Q: What does r2SCAN+rVV10 give for Hf0.5Zr0.5O2:(Y,Ta) in the polar Pca2₁ phase, on 6.25% and 6.25% of cation sites respectively ((001) film at 0% biaxial strain, one quasi-random Hf14Zr14Y2Ta2O64 cell, uniform polarization reversal with oxygen crossing the cation planes, through Pbcm) (remark: this method missed its lab check; real films switch at far lower fields)?
A: The intrinsic coercive field from the path's steepest slope (forward) is 15.9 MV/cm and the intrinsic coercive field from the path's steepest slope (backward) is 16.0 MV/cm.

Task: estimate the r2SCAN meta-GGA result for polar orthorhombic (Pca21) Hf0.5Zr0.5O2 with Gd on 12.5% of the cation sites and compensating vacancies on 3.12% of the O sites ((001) film at 0% biaxial strain, one quasi-random Hf14Zr14Gd4O62 cell, uniform polarization reversal with oxygen crossing the cation planes, through Pbcm) (remark: the same calculation in r2SCAN+rVV10 missed its lab check; real films switch at far lower fields).
Answer: intrinsic coercive field from the path's steepest slope (forward) 20.5 MV/cm and intrinsic coercive field from the path's steepest slope (backward) 30.4 MV/cm

Task: estimate the r2SCAN+rVV10 result for Pca2_1 HfO2:Mg with 3.12% Mg on the cation sublattice and 1.56% compensating plus 1.56% uncompensated V_O on the O sublattice (stress-free, one quasi-random Hf31MgO62 cell, uniform polarization reversal through the tetragonal structure) (remark: this method missed its lab check; real films switch at far lower fields).
Answer: intrinsic coercive field from the path's steepest slope (forward) 17.1 MV/cm and intrinsic coercive field from the path's steepest slope (backward) 14.5 MV/cm

Task: estimate the r2SCAN meta-GGA result for HfO2:(Y,P) in the polar Pca2₁ phase, on 3.12% and 3.12% of cation sites respectively (stress-free, one quasi-random Hf30YPO64 cell, uniform polarization reversal through the tetragonal structure) (remark: the same calculation in r2SCAN+rVV10 missed its lab check; probably an upper bound; real films switch at far lower fields).
Answer: intrinsic coercive field from the path's steepest slope (forward) 28.1 MV/cm and intrinsic coercive field from the path's steepest slope (backward) 10.7 MV/cm

Task: estimate the r2SCAN+rVV10 result for wurtzite Al0.67Sc0.33N with C and O substituting for 2.08% and 2.08% of the anions, respectively (stress-free, one quasi-random Al32Sc16CN46O cell, uniform polarization reversal through the layered hexagonal structure) (remark: this method missed its lab check; real films switch at far lower fields).
Answer: intrinsic coercive field from the path's steepest slope (forward) 12.5 MV/cm and intrinsic coercive field from the path's steepest slope (backward) 11.0 MV/cm

Task: estimate the DFT-LDA result for Al–Y co-doped polar o-phase HfO2 (Pca2_1) with Al on 3.12% and Y on 3.12% of cation sites, compensated by vacancies on 1.56% of O sites (stress-free, one quasi-random Hf30AlYO63 cell, uniform polarization reversal with oxygen crossing the cation planes, through Pbcm) (remark: the same calculation in r2SCAN+rVV10 missed its lab check; real films switch at far lower fields).
Answer: intrinsic coercive field from the path's steepest slope (forward) 16.4 MV/cm and intrinsic coercive field from the path's steepest slope (backward) 16.3 MV/cm

Q: What does r2SCAN meta-GGA give for polar orthorhombic (Pca21) Hf0.75Zr0.25O2 with Al on 6.25% of the cation sites and compensating vacancies on 1.56% of the O sites (stress-free, one quasi-random Hf23Zr7Al2O63 cell, uniform polarization reversal with oxygen crossing the cation planes, through Pbcm) (remark: the same calculation in r2SCAN+rVV10 missed its lab check; real films switch at far lower fields)?
A: The intrinsic coercive field from the path's steepest slope (forward) is 18.8 MV/cm and the intrinsic coercive field from the path's steepest slope (backward) is 16.5 MV/cm.

Q: What does DFT-LDA give for polar orthorhombic (Pca21) HfO2 with Sr on 6.25% of the cation sites and compensating vacancies on 3.12% of the O sites, with the dopants filling adjacent cation planes in turn, normal to the polar phase's c axis (stress-free, Hf30Sr2O62 cell, uniform polarization reversal with the polar and spacer layers swapping roles) (remark: the same calculation in r2SCAN+rVV10 missed its lab check; real films switch at far lower fields)?
A: The intrinsic coercive field from the path's steepest slope (forward) is 10.4 MV/cm and the intrinsic coercive field from the path's steepest slope (backward) is 10.6 MV/cm.

Q: What does r2SCAN+rVV10 give for polar orthorhombic (Pca21) Hf0.5Zr0.5O2 with Sr on 3.12% of the cation sites and compensating vacancies on 1.56% of the O sites ((111) film at 0% biaxial strain, one quasi-random Zr16Hf15SrO63 cell, uniform polarization reversal with oxygen crossing the cation planes, through Pbcm) (remark: this method missed its lab check; real films switch at far lower fields)?
A: The intrinsic coercive field from the path's steepest slope (forward) is 17.7 MV/cm and the intrinsic coercive field from the path's steepest slope (backward) is 16.5 MV/cm.

Task: estimate the r2SCAN+rVV10 result for polar orthorhombic (Pca21) ZrO2 with uncompensated vacancies on 3.12% of the O sites ((111) film at 0% biaxial strain, Zr32O62 cell, uniform polarization reversal with the polar and spacer layers swapping roles) (remark: this method missed its lab check; real films switch at far lower fields).
Answer: intrinsic coercive field from the path's steepest slope (forward) 11.3 MV/cm and intrinsic coercive field from the path's steepest slope (backward) 7.6 MV/cm

Task: estimate the GGA-PBEsol result for Hf0.5Zr0.5O2:(Ba,Nb) in the polar Pca2₁ phase, on 6.25% and 12.5% of cation sites respectively (stress-free, one quasi-random Hf13Zr13Nb4Ba2O64 cell, uniform polarization reversal with the polar and spacer layers swapping roles) (remark: the same calculation in r2SCAN+rVV10 missed its lab check; another path to the same state is lower; real films switch at far lower fields).
Answer: intrinsic coercive field from the path's steepest slope (forward) 11.2 MV/cm and intrinsic coercive field from the path's steepest slope (backward) 10.1 MV/cm

Q: What does r2SCAN meta-GGA give for polar orthorhombic (Pca21) ZrO2 with In on 6.25% of the cation sites and compensating vacancies on 1.56% of the O sites ((111) film at +2% biaxial strain, one quasi-random Zr30In2O63 cell, uniform polarization reversal with the polar and spacer layers swapping roles) (remark: the same calculation in r2SCAN+rVV10 missed its lab check; real films switch at far lower fields)?
A: The intrinsic coercive field from the path's steepest slope (forward) is 5.2 MV/cm and the intrinsic coercive field from the path's steepest slope (backward) is 6.0 MV/cm.

Task: estimate the r2SCAN meta-GGA result for polar orthorhombic (Pca21) Hf0.5Zr0.5O2 with Pr on 6.25% of the cation sites and compensating vacancies on 1.56% of the O sites (stress-free, one quasi-random Hf15Zr15Pr2O63 cell, uniform polarization reversal through the tetragonal structure) (remark: the same calculation in r2SCAN+rVV10 missed its lab check; the tetragonal structure is distorted; real films switch at far lower fields).
Answer: intrinsic coercive field from the path's steepest slope (forward) 14.0 MV/cm and intrinsic coercive field from the path's steepest slope (backward) 9.9 MV/cm

Task: estimate the DFT-LDA result for wurtzite AlN with Ca on 8.33% of the cation sites and Ti on 8.33% of the cation sites ((0001) film at -1% biaxial strain, one quasi-random Al40Ca4Ti4N48 cell, uniform polarization reversal through the layered hexagonal structure) (remark: the same calculation in r2SCAN+rVV10 missed its lab check; real films switch at far lower fields).
Answer: intrinsic coercive field from the path's steepest slope (forward) 35.0 MV/cm and intrinsic coercive field from the path's steepest slope (backward) 33.9 MV/cm

Q: What does DFT-LDA give for polar orthorhombic (Pca21) Hf0.5Zr0.5O2 with Y on 12.5% of the cation sites and compensating vacancies on 3.12% of the O sites ((001) film at +2% biaxial strain, one quasi-random Hf14Zr14Y4O62 cell, uniform polarization reversal with oxygen crossing the cation planes, through Pbcm) (remark: the same calculation in r2SCAN+rVV10 missed its lab check; real films switch at far lower fields)?
A: The intrinsic coercive field from the path's steepest slope (forward) is 18.1 MV/cm and the intrinsic coercive field from the path's steepest slope (backward) is 26.9 MV/cm.

Q: What does r2SCAN meta-GGA give for polar orthorhombic (Pca21) HfO2 with Ti on 6.25% of the cation sites ((001) film at +1% biaxial strain, one quasi-random Hf30Ti2O64 cell, uniform polarization reversal with the polar and spacer layers swapping roles) (remark: the same calculation in r2SCAN+rVV10 missed its lab check; real films switch at far lower fields)?
A: The intrinsic coercive field from the path's steepest slope (forward) is 27.1 MV/cm and the intrinsic coercive field from the path's steepest slope (backward) is 26.1 MV/cm.

Q: What does r2SCAN meta-GGA give for polar orthorhombic (Pca21) HfO2 with Ca on 6.25% of the cation sites and compensating vacancies on 3.12% of the O sites ((111) film at 0% biaxial strain, one quasi-random Hf30Ca2O62 cell, uniform polarization reversal through the tetragonal structure) (remark: the same calculation in r2SCAN+rVV10 missed its lab check; the tetragonal structure is distorted; real films switch at far lower fields)?
A: The intrinsic coercive field from the path's steepest slope (forward) is 16.3 MV/cm and the intrinsic coercive field from the path's steepest slope (backward) is 10.2 MV/cm.

Q: What does r2SCAN meta-GGA give for wurtzite GaN with 4.17% Sr and 4.17% Si on the cation sublattice (stress-free, one quasi-random Ga44Sr2Si2N48 cell, uniform polarization reversal through the layered hexagonal structure) (remark: the same calculation in r2SCAN+rVV10 missed its lab check; real films switch at far lower fields)?
A: The intrinsic coercive field from the path's steepest slope (forward) is 42.9 MV/cm and the intrinsic coercive field from the path's steepest slope (backward) is 43.7 MV/cm.

Task: estimate the r2SCAN+rVV10 result for wurtzite Al0.67Sc0.33N with Si on 4.17% of the cation sites and C on 4.17% of the anion sites (stress-free, one quasi-random Al30Sc16Si2C2N46 cell, uniform polarization reversal through the layered hexagonal structure) (remark: this method missed its lab check; real films switch at far lower fields).
Answer: intrinsic coercive field from the path's steepest slope (forward) 14.7 MV/cm and intrinsic coercive field from the path's steepest slope (backward) 13.3 MV/cm

Task: estimate the r2SCAN meta-GGA result for polar orthorhombic (Pca21) ZrO2 with Ce on 6.25% of the cation sites ((111) film at +1% biaxial strain, one quasi-random Zr30Ce2O64 cell, uniform polarization reversal with the polar and spacer layers swapping roles) (remark: the same calculation in r2SCAN+rVV10 missed its lab check; real films switch at far lower fields).
Answer: intrinsic coercive field from the path's steepest slope (forward) 7.6 MV/cm and intrinsic coercive field from the path's steepest slope (backward) 7.7 MV/cm

Task: estimate the r2SCAN+rVV10 result for polar orthorhombic (Pca21) Hf0.75Zr0.25O2 with Gd on 12.5% of the cation sites and compensating vacancies on 3.12% of the O sites (stress-free, one quasi-random Hf21Zr7Gd4O62 cell, uniform polarization reversal through the tetragonal structure) (remark: this method missed its lab check; real films switch at far lower fields).
Answer: intrinsic coercive field from the path's steepest slope (forward) 8.6 MV/cm and intrinsic coercive field from the path's steepest slope (backward) 2.4 MV/cm

Q: What does r2SCAN meta-GGA give for polar orthorhombic (Pca21) ZrO2 with Al on 3.12% of the cation sites and H on 1.56% of the anion sites (stress-free, one quasi-random Zr31AlO63H cell, uniform polarization reversal through the tetragonal structure) (remark: the same calculation in r2SCAN+rVV10 missed its lab check; real films switch at far lower fields)?
A: The intrinsic coercive field from the path's steepest slope (forward) is 9.0 MV/cm and the intrinsic coercive field from the path's steepest slope (backward) is 6.4 MV/cm.

Q: What does r2SCAN+rVV10 give for polar orthorhombic HfO2 (space group Pca2_1) with 12.5% of the cations replaced by Gd and 6.25% of the anions replaced by F (stress-free, one quasi-random Hf28Gd4O60F4 cell, uniform polarization reversal with oxygen crossing the cation planes, through Pbcm) (remark: this method missed its lab check; real films switch at far lower fields)?
A: The intrinsic coercive field from the path's steepest slope (forward) is 16.6 MV/cm and the intrinsic coercive field from the path's steepest slope (backward) is 16.0 MV/cm.

Q: What does r2SCAN+rVV10 give for wurtzite GaN with 8.33% Li and 16.7% Ti on the cation sublattice (stress-free, one quasi-random Ga36Ti8Li4N48 cell, uniform polarization reversal through the layered hexagonal structure) (remark: this method missed its lab check; real films switch at far lower fields)?
A: The intrinsic coercive field from the path's steepest slope (forward) is 26.2 MV/cm and the intrinsic coercive field from the path's steepest slope (backward) is 27.8 MV/cm.

Task: estimate the GGA-PBEsol result for HfO2:(Y,W) in the polar Pca2₁ phase, on 12.5% and 6.25% of cation sites respectively (stress-free, one quasi-random Hf26Y4W2O64 cell, uniform polarization reversal through the tetragonal structure) (remark: the same calculation in r2SCAN+rVV10 missed its lab check; probably an upper bound; real films switch at far lower fields).
Answer: intrinsic coercive field from the path's steepest slope (forward) 15.1 MV/cm and intrinsic coercive field from the path's steepest slope (backward) 11.4 MV/cm

Task: estimate the DFT-LDA result for wurtzite AlN with 8.33% B and 8.33% La on the cation sublattice (stress-free, one quasi-random Al40B4La4N48 cell, uniform polarization reversal through the layered hexagonal structure) (remark: the same calculation in r2SCAN+rVV10 missed its lab check; real films switch at far lower fields).
Answer: intrinsic coercive field from the path's steepest slope (forward) 32.1 MV/cm and intrinsic coercive field from the path's steepest slope (backward) 34.7 MV/cm

Q: What does r2SCAN meta-GGA give for polar orthorhombic (Pca21) HfO2 with Mg on 3.12% of the cation sites and compensating vacancies on 1.56% of the O sites ((001) film at +2% biaxial strain, one quasi-random Hf31MgO63 cell, uniform polarization reversal with the polar and spacer layers swapping roles) (remark: the same calculation in r2SCAN+rVV10 missed its lab check; real films switch at far lower fields)?
A: The intrinsic coercive field from the path's steepest slope (forward) is 34.7 MV/cm and the intrinsic coercive field from the path's steepest slope (backward) is 26.6 MV/cm.

Task: estimate the DFT-LDA result for wurtzite Al0.67Sc0.33N with 8.33% Zn and 8.33% Hf on the cation sublattice (stress-free, one quasi-random Al24Sc16Hf4Zn4N48 cell, uniform polarization reversal through the layered hexagonal structure) (remark: the same calculation in r2SCAN+rVV10 missed its lab check; real films switch at far lower fields).
Answer: intrinsic coercive field from the path's steepest slope (forward) 3.3 MV/cm and intrinsic coercive field from the path's steepest slope (backward) 1.9 MV/cm

Q: What does DFT-LDA give for wz-AlN with a cation-site Y concentration of 8.33% ((0001) film at +1% biaxial strain, one quasi-random Al44Y4N48 cell, uniform polarization reversal through the layered hexagonal structure) (remark: the same calculation in r2SCAN+rVV10 missed its lab check; real films switch at far lower fields)?
A: The intrinsic coercive field from the path's steepest slope (forward) is 29.1 MV/cm and the intrinsic coercive field from the path's steepest slope (backward) is 29.0 MV/cm.

Q: What does r2SCAN+rVV10 give for polar orthorhombic (Pca21) HfO2 with Gd on 6.25% of the cation sites and compensating vacancies on 1.56% of the O sites ((001) film at -3% biaxial strain, one quasi-random Hf30Gd2O63 cell, uniform polarization reversal with the polar and spacer layers swapping roles) (remark: this method missed its lab check; real films switch at far lower fields)?
A: The intrinsic coercive field from the path's steepest slope (forward) is 15.8 MV/cm and the intrinsic coercive field from the path's steepest slope (backward) is 10.9 MV/cm.

Task: estimate the GGA-PBEsol result for Hf0.5Zr0.5O2:(Sc,P) in the polar Pca2₁ phase, on 3.12% and 3.12% of cation sites respectively (stress-free, one quasi-random Hf15Zr15ScPO64 cell, uniform polarization reversal with the polar and spacer layers swapping roles) (remark: the same calculation in r2SCAN+rVV10 missed its lab check; real films switch at far lower fields).
Answer: intrinsic coercive field from the path's steepest slope (forward) 19.4 MV/cm and intrinsic coercive field from the path's steepest slope (backward) 19.0 MV/cm

Task: estimate the r2SCAN+rVV10 result for polar orthorhombic (Pca21) HfO2 with Sc on 6.25% of the cation sites and compensating vacancies on 1.56% of the O sites ((111) film at -2% biaxial strain, one quasi-random Hf30Sc2O63 cell, uniform polarization reversal with the polar and spacer layers swapping roles) (remark: this method missed its lab check; real films switch at far lower fields).
Answer: intrinsic coercive field from the path's steepest slope (forward) 14.0 MV/cm and intrinsic coercive field from the path's steepest slope (backward) 12.9 MV/cm